First-principles data

According to r²SCAN, Ga4 Hg1 P4 Se1 (R3m) (T = 300 K) has a heat-carrier mean free path (median) of 24 nm, a median group velocity v$_g$ of the heat carriers of 2.3 km/s and a τ$_{median}$ of heat-conducting phonons of 11 ps.
At the r²SCAN+rVV10 level, Bi1 Cu1 O2 (P2$_1$/m) (T = 600 K) shows a heat-carrier mean free path (median) of 22 nm, a median group velocity v$_g$ of the heat carriers of 2.1 km/s and a τ$_{median}$ of heat-conducting phonons of 9.5 ps.
At the r²SCAN level, Al1 H5 Sr1 (Pbcm) (T = 300 K) shows a heat-carrier mean free path (median) of 37 nm, a median group velocity v$_g$ of the heat carriers of 2.9 km/s and a τ$_{median}$ of heat-conducting phonons of 14 ps.
According to r²SCAN, cubic perovskite RbPdF$_3$ (T = 300 K) has a heat-carrier mean free path (median) of 2.9 nm, a median group velocity v$_g$ of the heat carriers of 2.1 km/s and a τ$_{median}$ of heat-conducting phonons of 1.5 ps.
According to r²SCAN+rVV10, Ga1 In1 S2 Se1 (Cmc2$_1$) (T = 300 K) has a heat-carrier mean free path (median) of 77 nm, a median group velocity v$_g$ of the heat carriers of 2.1 km/s and a τ$_{median}$ of heat-conducting phonons of 31 ps.
According to r²SCAN+rVV10, As4 Cd2 Ge1 Si1 (I$\bar{4}$) (T = 600 K) has a heat-carrier mean free path (median) of 91 nm, a median group velocity v$_g$ of the heat carriers of 2.2 km/s and a τ$_{median}$ of heat-conducting phonons of 36 ps.
According to r²SCAN, Ge1 Mg1 O6 Te1 (P$\bar{3}$1c) (T = 300 K) has a heat-carrier mean free path (median) of 45 nm, a median group velocity v$_g$ of the heat carriers of 3.7 km/s and a τ$_{median}$ of heat-conducting phonons of 10 ps.
At the r²SCAN+U+rVV10 level, Mo1 O5 P1 (P4/n) (T = 600 K) shows a heat-carrier mean free path (median) of 19 nm, a median group velocity v$_g$ of the heat carriers of 3.2 km/s and a τ$_{median}$ of heat-conducting phonons of 5.8 ps.
At the r²SCAN level, Ca2 O8 Pd3 (C2/m) (T = 300 K) shows a heat-carrier mean free path (median) of 72 nm, a median group velocity v$_g$ of the heat carriers of 3.1 km/s and a τ$_{median}$ of heat-conducting phonons of 19 ps.
At the r²SCAN level, F2 Ga2 Ge1 O4 (Pnma) (T = 300 K) shows a heat-carrier mean free path (median) of 110 nm, a median group velocity v$_g$ of the heat carriers of 3.6 km/s and a τ$_{median}$ of heat-conducting phonons of 26 ps.
At the r²SCAN level, BaCrTeO6 (C2) (at 600 K) shows a heat-carrier mean free path (median) of 7.1 nm, a median group velocity v$_g$ of the heat carriers of 2.7 km/s and a τ$_{median}$ of heat-conducting phonons of 2.8 ps.
According to r²SCAN, Ba2 Cu3 O5 (Cmmm) (T = 600 K) has a heat-carrier mean free path (median) of 9.8 nm, a median group velocity v$_g$ of the heat carriers of 2.8 km/s and a τ$_{median}$ of heat-conducting phonons of 3.3 ps.
According to r²SCAN, As3 Ge2 Mg2 P1 (C2) (T = 300 K) has a heat-carrier mean free path (median) of 180 nm, a median group velocity v$_g$ of the heat carriers of 2.6 km/s and a τ$_{median}$ of heat-conducting phonons of 60 ps.
At the r²SCAN+rVV10 level, Cl6 Pt1 Tl2 (Fm$\bar{3}$m) (T = 300 K) shows a heat-carrier mean free path (median) of 8.5 nm, a median group velocity v$_g$ of the heat carriers of 1.3 km/s and a τ$_{median}$ of heat-conducting phonons of 5.7 ps.
According to r²SCAN, Ag1 N2 P1 (I$\bar{4}$2d) (T = 300 K) has a heat-carrier mean free path (median) of 140 nm, a median group velocity v$_g$ of the heat carriers of 3.3 km/s and a τ$_{median}$ of heat-conducting phonons of 46 ps.
According to r²SCAN+rVV10, N2 Se2 Sr5 (C2/m) (T = 300 K) has a heat-carrier mean free path (median) of 21 nm, a median group velocity v$_g$ of the heat carriers of 2.6 km/s and a τ$_{median}$ of heat-conducting phonons of 7.3 ps.